First-principles data

Crystal & Symmetry & System & Theory & Remark & Result & observed \\
\hline
ordered TiSi0.75Ge0.25 & P2/m & -0.8% uniaxial strain along [001] & DFT (PBEsol) & - & density of states within about 0.2 eV of the Fermi energy 0.516 states/eV per atom; elastic strain energy 0.614 meV per atom; uniaxial stress (tension positive) -1.429 GPa & - \\
Pt3Zn3AlSi & Amm2 & - & DFT (PBE) & - & density of states within about 0.2 eV of the Fermi energy 0.279 states/eV per atom & - \\
B1 indium mononitride & - & - & WC & doubtful & density of states within about 0.2 eV of the Fermi energy 0.022 states/eV per atom & - \\
Sn2Si3CGe4 & R3m & - & DFT (PBE) & - & density of states within about 0.2 eV of the Fermi energy 0.095 states/eV per atom & - \\
alpha-MoSi2 & I4/mmm & +1% biaxial strain in the (110) plane & DFT (PBE) & - & density of states within about 0.2 eV of the Fermi energy 0.091 states/eV per atom; elastic strain energy 4.193 meV per atom; average in-plane stress (tensile positive) 4.976 GPa & - \\
Mg3SnSe2Te2 & Pmmm & +1.5% uniaxial strain along [001] & DFT (PBEsol) & - & density of states within about 0.2 eV of the Fermi energy 0.069 states/eV per atom; elastic strain energy 1.351 meV per atom; uniaxial stress (tension positive) 1.165 GPa & - \\
GeGa2S4 & I-4m2 & - & DFT (PBE) & - & density of states within about 0.2 eV of the Fermi energy 0.223 states/eV per atom & - \\
B2 cobalt monoaluminide & - & on the lattice of CoFe & r2SCAN+rVV10 & - & density of states within about 0.2 eV of the Fermi energy 0.427 states/eV per atom; mean Fermi speed 3.297 10⁵ m/s; spin polarization around the Fermi energy 57.42 %; shear modulus (VRH average) 116.0 GPa; Young's modulus E in the Hill approximation 288.6 GPa; C11 283.5 GPa & unstrained CoAl (B2, Pm-3m): Young's modulus 294 GPa \\
Ta2TiVGe4 & P2/m & - & DFT (PBEsol) & - & density of states within about 0.2 eV of the Fermi energy 0.700 states/eV per atom; spin polarization around the Fermi energy 6.61 %; maximum local spin moment 0.769 μB & - \\
sodium nickel dioxide (NaNiO2) & P21/c & - & DFT (PBEsol) & doubtful & density of states within about 0.2 eV of the Fermi energy 0.233 states/eV per atom; spin polarization around the Fermi energy 96.45 % & - \\
RuPdNi2Ge4 & Pm & - & DFT (PBE) & - & density of states within about 0.2 eV of the Fermi energy 0.348 states/eV per atom & - \\
Rh3Cu3Al2 & R-3m & at 8 GPa & DFT (PBEsol) & - & density of states within about 0.2 eV of the Fermi energy 0.706 states/eV per atom & - \\
TiTa2NbC4 & R3m & +2% biaxial strain in the (0001) plane & DFT (r2SCAN) & - & density of states within about 0.2 eV of the Fermi energy 0.307 states/eV per atom & - \\
HfTa2MoC4 & R3m & - & WC & - & density of states within about 0.2 eV of the Fermi energy 0.325 states/eV per atom & - \\
ordered InP0.5Sb0.5 & P4/mmm & - & DFT (PBEsol) & - & density of states within about 0.2 eV of the Fermi energy 0.574 states/eV per atom; mean Fermi speed 7.509 10⁵ m/s & - \\
TiSTe & - & 2D sheet, +1% uniaxial strain along a shortest lattice vector & r2SCAN+SOC & doubtful & density of states within about 0.2 eV of the Fermi energy 0.265 states/eV per atom & - \\